According to DFT-LDA, IrNiSi₄ (R3̄m) has a formation energy of -0.5 eV/atom.

According to MS-B86bl, Hf₂InN (R3m) has a formation energy of -1.0 eV/atom.

At the r2SCAN meta-GGA level, ordered Sn₀.₄Si₀.₁Ge₀.₅ (Cm) shows a formation energy of 0.1 eV/atom.

At the r2SCAN+SOC level, ordered PbS₀.₂Se₀.₄Te₀.₄ (R3m) (remark: doubtful: the gap is so narrow that the bands may be crossed or inverted) shows a theoretical smallest direct gap of 0.120 eV.

According to HSEsol, Sr₆STeSe₄ (C2/m) has a theoretical smallest direct gap of 3.292 eV.

According to PET-OMat-S (machine-learned potential), CsOsF₆ (R3̄) has a lowest optical phonon at the zone centre (negative if imaginary) of 46.19 cm⁻¹.

According to SCAN+rVV10, In2AlGaB2As6 (P1) (remark: doubtful: it includes the strain energy of another functional's geometry) has a formation energy of -0.1 eV/atom.

According to PET-OMat-S (machine-learned potential), ordered Mg₀.₂Hg₀.₆Zn₀.₂Te (R3m) has a shear modulus (Hill average) of 14.61 GPa, a Young's modulus (Hill average) of 38.31 GPa, an elastic constant C11 of 56.49 GPa, an elastic constant C12 of 23.00 GPa, an elastic constant C13 of 20.99 GPa and an elastic constant C33 of 61.71 GPa.

At the r2SCAN+D3(BJ) level, AsP₇ (P1) shows a mean distance from As to its 3 nearest neighbours of 2.345 Å.

According to HSE06 hybrid DFT, CsPdO₆Cl (P312) has a volume of 15 Å³/atom.

At the HSE06 hybrid DFT level, LuCuSi (P6₃mc) shows a formation energy of -0.7 eV/atom.

According to DFT-LDA, In₂SnS (I4̄2d) ((001)-plane biaxial strain: -0.75%) (remark: without LO-TO splitting) has a highest zone-center phonon of 240 cm-1.

At the DFT (PBEsol) level, Rb₂MgC₂O₆ (R3̄m) (remark: doubtful) shows a hole mass (harmonic mean over directions) of 1.777 m_e.

At the r2SCAN meta-GGA level, Nb₂Ru (P3̄m1) shows a density of 9.709 g/cm³, a mean distance to the nearest neighbour of 2.748 Å, a lattice constant a of 4.526 Å, a lattice constant c of 5.532 Å and a mean distance from the Nb site to its 14 nearest neighbours of 2.955 Å.

At the DFT (PBEsol) level, Y2VIr3 (R-3m) shows a formation energy of -0.8 eV/atom.

At the PET-MAD-S 1.6 (machine-learned potential) level, Ta₂Cu (P2₁/m) shows a lowest optical phonon at the zone centre (negative if imaginary) of 77.54 cm⁻¹.

According to GAM, Zn₃InGaSe₆ (R3m) (remark: doubtful: the cells may differ in a second way, such as a distortion that only some of them made, so their differences needn't come from the stated change) has a formation energy of -0.4 eV/atom.

According to rMS-RPBEl, MgAgAs (P4/nmm) has a density of states within about 0.2 eV of the Fermi level of 0.067 states/eV per atom.

At the MACE-MPA-0 (machine-learned potential) level, HgAl₄As₄S (R3m) (at the lattice parameters of HgGa₄As₄S) shows a lowest optical phonon at the zone centre (negative if imaginary) of 23.04 cm⁻¹.

According to SG4, Na₂SnF₆ (P3̄1m) has a shear modulus (Hill average) of 21.69 GPa, a Young's modulus (Hill average) of 55.00 GPa, an elastic constant C11 of 61.61 GPa, an elastic constant C12 of 22.65 GPa and an elastic constant C13 of 30.99 GPa.

At the r2SCAN meta-GGA level, TiCu₃Ga₄ (P4/mmm) shows a density of states within about 0.2 eV of the Fermi level of 0.475 states/eV per atom.

At the DFT-LDA level, ReIr5 (Cmmm) (+3% biaxial strain in the (001) plane) shows a volume of 14 Å³/atom.

According to DFT (PBEsol), ordered Cd₀.₅Hg₀.₅S₀.₂₅Se₀.₂₅Te₀.₅ (Cmm2) has a formation energy of -0.3 eV/atom.

At the DFT (PBEsol) level, Ba₂P (Fm3̄m) shows a lowest optical phonon at the zone centre (negative if imaginary) of 75.13 cm⁻¹ and an electrons' mean free path at 300 K of 3.502 nm.